{"compound": "reaction Si3H8* → SiH3SiHSiH3* + H* on Si-terminated Mo3Si(110) precovered with 3.7 N(CH3)2 per nm²", "system": "slab cell with a surface area of 1.35 nm²", "method": "rev-vdW-DF2", "remark": "the layer rearranges into a higher form than its reference, and a lower one may exist; the search may have missed a lower arrangement of the layer", "length of the breaking Si-H bond in the transition state [Å]": 2.21, "magnitude of the TS imaginary frequency with the slab atoms held fixed [cm^-1]": 339, "total net Bader charge of the adsorbed species in the TS geometry [e]": -1.01, "ZPE correction to Ea,fwd [eV]": -0.09}